Simulation summary

## BInN2 [P-6m2], on the lattice of GaBN2
HSE12s results
theoretical bandgap: 0.00 eV

## LaLuP2 [Imma]
MACE-MPA-0 (machine-learned potential) results
shear modulus (VRH average): 54.05 GPa
E_Hill: 132.2 GPa
maximum phonon frequency at Γ (simulation cell): 315.2 cm-1
relative energy vs. R-3m ordering: 41.09 meV/atom
Poisson's ratio from the Hill-averaged bulk and shear moduli: 0.223
polycrystalline longitudinal elastic wave velocity vl: 4.857 km s⁻¹

## MoNbRu3V [P4mm]
MN15-L results
D(E) averaged from about 0.2 eV below to about 0.2 eV above EF: 0.911 states/eV per atom

## MoNb2O6 [P-31m]
LAK results
D(E) averaged from about 0.2 eV below to about 0.2 eV above EF: 0.711 states/eV per atom

## AgCuIn2S4 [Ama2]
HSE06 results
theoretical bandgap: 0.54 eV

## V3C [Cmcm]
PET-OMAD-S (machine-learned potential) results
shear modulus (VRH average): 107.7 GPa
E_Hill: 281.2 GPa
Poisson's ratio from the Hill-averaged bulk and shear moduli: 0.305
polycrystalline longitudinal elastic wave velocity vl: 7.688 km s⁻¹
polycrystalline transverse sound velocity: 4.069 km s⁻¹
Debye temperature from elastic constants: 618.0 K

## PbTiAs2O8 [P-3]
DD-RSH-CAM results
theoretical min. direct gap: 5.603 eV
median optical excitation energy: 9.482 eV

## IrBiSe [P213], -0.8% uniaxial strain along [111]
MS1 results
electron effective mass m*: 0.26 m_0

## SrMg2Ag2 [I4/mmm], on the lattice of SrMg2Zn2
PBEsol results
D(E) averaged from about 0.2 eV below to about 0.2 eV above EF: 0.533 states/eV per atom

## CrPt6Zr [P4/mmm], on the lattice of VCrPt6
PBEsol+DMFT results
long-time d-shell moment in the paramagnet (maximum over sites): 3.587 Bohr magnetons
max. instantaneous d moment: 3.806 Bohr magnetons

## Al3C5W2 [R-3m]
PET-OMat-S (machine-learned potential) results
average volume per atom: 10.2 Å^3/atom

## AlFeSi2 [Cmcm]
PBEsol+DMFT results
long-time d-shell moment in the paramagnet (maximum over sites): 0.085 Bohr magnetons
max. instantaneous d moment: 1.571 Bohr magnetons
mass enhancement m*/m: 1.162

## Cs2PbTe2 [Ibam]
r2SCAN results
average volume per atom: 51.6 Å^3/atom

## Pd2Se3 [R-3m], on the lattice of Pd2Te3
SG4 results
D(E) averaged from about 0.2 eV below to about 0.2 eV above EF: 0.417 states/eV per atom

## HfNiAgAl [F-43m]
HSE06 results
theoretical bandgap: 0.00 eV

## Ge2IrRhSr [I-4m2], +1.5% biaxial strain in the (110) plane
LDA results
theoretical bandgap: 0.00 eV

## Cl4FK2Mn [P4/mmm]
PBEsol results
D(E) averaged from about 0.2 eV below to about 0.2 eV above EF: 0.263 states/eV per atom
spin polarization near EF: 100 %
maximum site-projected spin moment: 3.640 Bohr magnetons

## Ca4S5Zn [R-3m]
PBEsol results
heat of formation: -1.84 eV per atom

## LaO3Y [R-3], at 9 GPa
r2SCAN results
average volume per atom: 14.9 Å^3/atom

## CuNCO [P21/m], -1.5% biaxial strain in the (001) plane
GW (G₀W₀@HSE06) results
theoretical bandgap: 4.99 eV

## CdSe2Sn [P4/mmm]
LDA results
D(E) averaged from about 0.2 eV below to about 0.2 eV above EF: 0.207 states/eV per atom
average electron speed at the Fermi level: 7.177 10⁵ m/s

## LaRu2Si2 [I4/mmm], on the lattice of URu2Si2
PBEsol+U+SOC results
D(E) averaged from about 0.2 eV below to about 0.2 eV above EF: 0.461 states/eV per atom

## CaGa4La [F-43m], on the lattice of CaLaAl4
LDA results
D(E) averaged from about 0.2 eV below to about 0.2 eV above EF: 0.588 states/eV per atom

## Nb3WAl2C2 [P3m1]
vdW-DF-cx results
average volume per atom: 14.2 Å^3/atom